DFT results

With r²SCAN, we obtain for HfAg4Zn5 in P4/mmm a formation energy of -0.07 eV/atom. Calculations on CaIn2Se4 in No. 63 with r²SCAN+rVV10 yield an average partial charge on calcium by Bader partitioning of 1.51 e, an average partial charge on indium by Bader partitioning of 1.25 e and an average partial charge on selenium by Bader partitioning of -1.00 e. Calculations on BaLaNiO4 in No. 107 with r²SCAN+U yield a N_5d(EF) of Ba in states/(eV·Ba atom) of 0.013, a N_5d(EF) of La in states/(eV·La atom) of 0.014, a N_4f(EF) of La in states/(eV·La atom) of 0.005, a N_3d(EF) of Ni in states/(eV·Ni atom) of 0.19 and a N_2p(EF) of O in states/(eV·O atom) of 0.15. Calculations on C10H8Br2CuN2 in C2/c with r²SCAN+rVV10 shifted to the HSE06 gap yield a refractive index extrapolated to infinite wavelength of 1.90, an ε_inf of 3.63, an index of refraction n for 589 nm light of 1.97, a birefringence Δn at long wavelengths of 0.456, a birefringence (λ = 589 nm) of 0.521 and a V-number of 16. Calculations on Sr3PtBi2 in No. 62 with r²SCAN+rVV10 yield a volume per atom of 32.8 Å^3/atom. Calculations on V6Ga7 in No. 8 with r²SCAN yield a volume per atom of 14.6 Å^3/atom. With r²SCAN, we obtain for La4RuPt in No. 15 a DOS at EF of 0.93 per eV per atom. With r²SCAN, we obtain for Ba3Ta4O12 in No. 229 a principal component of the electric field gradient at the barium site of 0.54 ×10²¹ V/m², a quadrupole asymmetry parameter for barium of 0.00, a magnitude of the Ba quadrupole coupling constant of 3.11 MHz, a highest nuclear quadrupole resonance frequency of barium of 1.55 MHz, a principal component of the electric field gradient at the tantalum site of 7.01 ×10²¹ V/m² and a quadrupole asymmetry parameter for tantalum of 0.00. Calculations on MgFePd14 in No. 123 with r²SCAN yield a saturation magnetization of 0.36 T and a degree of spin polarisation at the Fermi energy of -50 %. Calculations on Rh2CdGa in No. 123 with r²SCAN yield a Drude plasma frequency of 5.37 eV, a √⟨v_F²⟩ of 7.15 ×10⁵ m/s, a λ × ρ0 of 13.4 ×10⁻¹⁶ Ω m², a minimum plasma energy ħω_p of 4.65 eV, a largest intraband plasma frequency of 5.69 eV and a product of resistivity and electron mean free path along the most favourable axis of 12.0 ×10⁻¹⁶ Ω m². With GW (G0W0 from r²SCAN), we obtain for Ba3Sc2S6 in No. 139 a calculated bandgap energy of 2.43 eV. With r²SCAN+rVV10, we obtain for Sr2Pd2Sb in No. 15 an unscreened plasma energy of the conduction electrons of 1.99 eV, a minimum Drude plasma frequency over polarization directions of 1.55 eV, an energy of the lowest plasmon mode of 11.39 eV, a solar-weighted absorptance of an optically thick sample of 53 %, a light transmittance τv of a 10 nm layer of 37 % and a spectral extent of optical hyperbolicity of 0.00 eV. With r²SCAN, we obtain for Ca4Sn2F in No. 139 a calculated band gap with SOC of 0.00 eV. Calculations on Ba2DyUO6 in I4/m with r²SCAN+U yield a density of states effective mass for electrons of 6.5 m0, an effective density of states in the conduction band at 300 K of 4.1e+20 cm^-3, a spacing of the two lowest conduction bands in the spin channel of the CBM of 0.04 eV, a hole density-of-states effective mass of 35 m0, an effective density of states in the valence band at 300 K of 5.3e+21 cm^-3 and a separation of the two highest valence bands in the VBM spin channel of 1.34 eV. With r²SCAN, we obtain for AuCu3-type GdSn3 a Sn 5p orbital occupancy per atom of 2.5 and a barycentre of the filled part of the Sn 5p band referenced to the Fermi energy of -3.24 eV. With r²SCAN, we obtain for TaZn3Ga3 in No. 166 an elastic stiffness constant C11 of 229 GPa, an elastic stiffness constant C12 of 68.9 GPa, an elastic stiffness constant C13 of 50.9 GPa, an elastic stiffness constant C33 of 199 GPa, an elastic stiffness constant C44 of 54.0 GPa and an elastic stiffness constant C14 of 12.5 GPa.